Calculated properties

monoclinic Na2Se5 (space group C2/m) by SevenNet-l3i5 (machine-learned potential) → lowest optical phonon at the zone centre (negative if imaginary) -77.49 cm⁻¹
orthorhombic Hf2Pd3Zn6Zr (space group Imm2) by GGA-PBEsol → lowest optical phonon at the zone centre (negative if imaginary) 20.90 cm⁻¹
HfAu2Mg (space group P4/mmm) by SevenNet-l3i5 (machine-learned potential) → lowest optical phonon at the zone centre (negative if imaginary) 57.67 cm⁻¹
monoclinic Ba4BrIP2 (space group P2/m) by r²SCAN → lowest optical phonon at the zone centre (negative if imaginary) 49.14 cm⁻¹
RbHSe (space group P21/m) by GGA-PBEsol → lowest optical phonon at the zone centre (negative if imaginary) 24.21 cm⁻¹, mean electronic relative permittivity 3.212, long-wavelength refractive index (mean over directions) 1.792
rhombohedral Al3Bi2GaP2 (space group R3m), (0001) plane strained biaxially by +0.75% by MACE-MPA-0 (machine-learned potential) → lowest optical phonon at the zone centre (negative if imaginary) 34.91 cm⁻¹
trigonal Cd5HgSe4Te2 (space group P3m1), ε_[11-20] = +4.5%, uniaxial by GGA-PBEsol → lowest optical phonon at the zone centre (negative if imaginary) 16.93 cm⁻¹
C38-type manganese aluminum germanide by SevenNet-0 (machine-learned potential) → lowest optical phonon at the zone centre (negative if imaginary) 87.98 cm⁻¹
tetragonal Fe5Ni (space group P4/mmm) by PET-OMat-S (machine-learned potential) (remark: not the ground state) → lowest optical phonon at the zone centre (negative if imaginary) 72.47 cm⁻¹
monoclinic S2Se2SnTi (space group Pm), at 4 gigapascals by r²SCAN+D3(BJ) → lowest optical phonon at the zone centre (negative if imaginary) 44.58 cm⁻¹
rhombohedral Mo3Nb2 (space group R-3m) by PET-OMat-S (machine-learned potential) → lowest optical phonon at the zone centre (negative if imaginary) 193.8 cm⁻¹
tetragonal PdRuSi2Zr (space group I-4m2) by GGA-PBEsol → lowest optical phonon at the zone centre (negative if imaginary) 121.3 cm⁻¹, resistivity from phonons at 300 K (in the basal plane) 26.57 μΩ cm, resistivity from phonons at 300 K (along c) 14.25 μΩ cm, electron-phonon coupling constant λ 0.402, electrons' mean free path at 300 K 6.714 nm
tetragonal BaNi2O7Pb2 (space group I4/mmm), lattice parameters set to BaNi2Sn2O7 values by r²SCAN → lowest optical phonon at the zone centre (negative if imaginary) 73.74 cm⁻¹
monoclinic Bi2S3SbSc6 (space group C2/m), ε_[010] = -0.8%, uniaxial by GGA-PBEsol → lowest optical phonon at the zone centre (negative if imaginary) 70.00 cm⁻¹
orthorhombic AuK3O2Rb2Te (space group Pmm2), lattice parameters set to Rb2K3AgO2Te values by GGA-PBEsol → lowest optical phonon at the zone centre (negative if imaginary) 49.27 cm⁻¹, mean electronic relative permittivity 3.444, long-wavelength refractive index (mean over directions) 1.856
rutile molybdenum dioxide by r²SCAN → lowest optical phonon at the zone centre (negative if imaginary) 160.0 cm⁻¹
triclinic BaCu2GeS3Se (space group P1), (100) plane strained biaxially by +2% by r²SCAN → lowest optical phonon at the zone centre (negative if imaginary) 38.07 cm⁻¹
rhombohedral CrMo3Ru2 (space group R-3m), (11-20) plane strained biaxially by +1.2% by r²SCAN → lowest optical phonon at the zone centre (negative if imaginary) 78.75 cm⁻¹
trigonal C2LaNY2 (space group P-3m1), (0001) plane strained biaxially by +2% by HSE06 → lowest optical phonon at the zone centre (negative if imaginary) 97.23 cm⁻¹
rhombohedral Hg2Mg2S5Zn (space group R3m) by GGA-PBEsol → lowest optical phonon at the zone centre (negative if imaginary) 21.56 cm⁻¹
orthorhombic Ag2CaGeS4 (space group I222) by LDA → lowest optical phonon at the zone centre (negative if imaginary) 47.25 cm⁻¹
rhombohedral Br6CsIn2Y (space group R3), lattice parameters set to CsLaIn2Br6 values by GGA-PBEsol → lowest optical phonon at the zone centre (negative if imaginary) 29.07 cm⁻¹
Sc3CuO6 (space group P-1), +3% biaxial strain in the (010) plane by GGA-PBEsol → lowest optical phonon at the zone centre (negative if imaginary) 148.8 cm⁻¹
monoclinic sulfur trioxide (SO3) (space group P21/c) by PET-OMAD-S+D3(BJ) (machine-learned potential) → lowest optical phonon at the zone centre (negative if imaginary) 47.48 cm⁻¹
monoclinic LaO4Sr (space group Cm), (100) plane strained biaxially by +0.75% by r²SCAN → lowest optical phonon at the zone centre (negative if imaginary) 98.12 cm⁻¹
cubic GaMnRh2 (space group Fm-3m), ε_[001] = +1.5%, uniaxial by GGA-PBEsol → lowest optical phonon at the zone centre (negative if imaginary) 179.8 cm⁻¹
tetragonal K2O4RbRe (space group I-4), (001) biaxial strain, ε∥ = +1.6%, ε⊥ = 0 by SevenNet-0 (machine-learned potential) → lowest optical phonon at the zone centre (negative if imaginary) 54.57 cm⁻¹
trigonal Si3Sn (space group P-3m1), at 1.5 gigapascals by r²SCAN → lowest optical phonon at the zone centre (negative if imaginary) 49.94 cm⁻¹, mean lattice thermal conductivity at 300 K 52.91 W/(m K), lattice thermal conductivity across the c axis at 300 K 61.61 W/(m K), lattice thermal conductivity along the c axis at 300 K 35.53 W/(m K), mean lattice thermal conductivity at 300 K with a single isotope of each element 59.66 W/(m K)
orthorhombic BiCa2Sb2 (space group Immm) by rev-vdW-DF2 → lowest optical phonon at the zone centre (negative if imaginary) 43.70 cm⁻¹
triclinic MgS2Sc2SeTe (space group P1) by r²SCAN → lowest optical phonon at the zone centre (negative if imaginary) 59.15 cm⁻¹, mean electronic relative permittivity 4.993, long-wavelength refractive index (mean over directions) 2.235
ZrGa2 (space group P6/mmm), +4.5% shear strain between [0001] and [11-20] by GGA-PBEsol → lowest optical phonon at the zone centre (negative if imaginary) 21.12 cm⁻¹
orthorhombic MoW3 (space group Immm), (010) plane strained biaxially by +2% by optB88-vdW → lowest optical phonon at the zone centre (negative if imaginary) 105.9 cm⁻¹